Simulation summary

PET-OMAD-S (machine-learned potential) predicts that Au6 Ge7 In2 Sn1 Sr4 (space group I-42m) has an isotropic shear modulus μ (Hill approximation) of 24.39 GPa, a VRH Young's modulus of 65.65 GPa, a highest Γ-point phonon frequency of the simulation cell of 216.2 cm⁻¹, a Sr2InAu3Sn4–Sr2InAu3Ge4 mixing energy (P-4m2 endmembers as reference) of -0.709 meV per atom, a polycrystalline Poisson's ratio ν (Hill average) of 0.346 and a longitudinal wave velocity of the polycrystalline aggregate of 3.388 km s⁻¹. HSE predicts that the Zn_Cd defect in ilmenite cadmium metastannate (on 1 of 8 sublattice sites) has a calculated widest band gap in the vicinity of the Fermi level of 2.787 eV and a calculated highest occupied to lowest unoccupied eigenvalue gap of 2.787 eV. In experiments on undoped CdSnO3 (ilmenite, R-3), the band gap is 3.07 eV. PBEsol+DMFT gives Pt substituting for Fe in Be12Fe (space group I4/mmm) (1 in 4) a largest lasting magnetic moment of any d shell in the paramagnetic regime of 0.186 μB and a maximum equal-time d-shell moment of 1.628 μB. LDA gives the Te_i[0] defect in Cd1 Hg4 Te5 (space group I-4) (supercell size: 30 atoms) a calculated highest occupied to lowest unoccupied eigenvalue gap of 0.000 eV. GGA-PBEsol gives Cl18 K1 Rb2 V3 (space group Imm2) (remark: doubtful) a directionally averaged hole effective mass (harmonic mean) of 1.623 m0. GGA-PBEsol predicts that Al5 Ni2 (space group C2/c) has a unit-cell parameter a of 12.69 Å, a lattice constant b of 4.723 Å, a unit-cell edge length c of 6.765 Å, a density ρ of 4.227 g/cc, a mean nearest-neighbour distance of 2.386 Å and a ∠(a, c) of the conventional cell of 102.2 deg. HSE03 gives the (100) surface of SrAu2SnS4 (space group I222) (16.2 Å film) a calculated minimum direct band gap of 1.809 eV. r2SCAN+D3(BJ) gives the Cl_S defect (site 1 of 2) in Pt1 S2 Sn1 Te2 (space group P3m1) (on 1 of 8 sublattice sites) a DOS near EF (about ±0.4 eV) of 0.352 states/eV per atom. HSE predicts that the (1 1 0) facet of yttrium hexaboride (YB6) (space group Pm-3m) (11.5 Å thin film) has a calculated bandgap of 0.00 eV. vdW-DF-C09 predicts that a P1 Sb1 Sn1 Zn1(0 1 0) slab (space group Cc) (4.2 Å thin film) has an ionisation energy of 4.95 eV. r2SCAN+rVV10 gives the Ag_Li defect in Fe1 La2 Li1 O6 (space group R-3) (on 1 of 4 sublattice sites) (remark: not the ground state) a substitution energy E_sub of 4.66 eV. HSE gives the V_Mo[0] defect in Mo2 Nb1 W5 (space group C2/m) (supercell size: 24 atoms) a DOS near EF (about ±0.4 eV) of 0.451 states/eV per atom. HSE gives an Al2 Cu4 Ti3(11-20) slab (space group P-3m1) (4.2 Å thin film) (remark: doubtful: it includes the strain energy of another functional's geometry) a surface energy γ of 1.73 J/m2. r²SCAN predicts that Mn2CoNi5 (space group P4/mmm) has a unit-cell parameter a of 3.585 Å and a unit-cell edge length c of 7.028 Å. r2SCAN+rVV10 gives the Si_i[0] defect in Ca3 Cu4 Si2 (space group C2/m) (supercell size: 27 atoms) a DOS near EF (about ±0.4 eV) of 0.369 states/eV per atom. r²SCAN predicts that Zr3CoBi (space group P21/m) has a unit-cell parameter a of 7.620 Å, a lattice constant b of 3.991 Å, a unit-cell edge length c of 7.799 Å, a density ρ of 8.467 g/cc, a mean nearest-neighbour distance of 2.623 Å and a ∠(a, c) of the conventional cell of 116.4 deg. mBEEF gives Nb2GaC (space group R-3m) (remark: doubtful: it includes the strain energy of another functional's geometry) a formation energy per atom of -0.50 eV/atom. rev-vdW-DF2 gives P substituting for N (next to 4 Al and 2 In) in Sc2InAl3N6 (space group Pmm2) (1 in 24) (remark: doubtful: it includes the strain energy of another functional's geometry) a substitution energy E_sub of 3.63 eV. r²SCAN gives a Ca2 Cd1 O3(0 0 1) slab (space group Immm) (5.0 Å thin film) an ionisation energy of 3.01 eV. HSE gives an Au1 K5 P2(11-20) slab (space group R-3m) (13.9 Å thin film) an ionisation energy of 2.54 eV. TM predicts that FeCo4Al5 (space group P4/mmm) has a DOS near EF (about ±0.2 eV) of 0.402 states/eV per atom, a spin polarization near the Fermi level of -28.94 % and a largest atomic spin magnetic moment of 0.315 μB. r²SCAN gives Hf4 N3 Si1 (space group P6_3/mmc) a DOS near EF (about ±0.4 eV) of 0.360 states/eV per atom. vdW-DF3-opt1 gives Li1 Na1 S2 (space group I-4m2) an average volume per atom of 25.2 Å3/atom. r2SCAN+D3(BJ)-ATM+SOC gives an Ir1 Mg1 Ru1 Ta1(1 1 0) slab (space group F-43m) (15.4 Å thin film) (remark: doubtful: it includes the strain energy of another functional's geometry) a surface energy γ of 2.93 J/m2.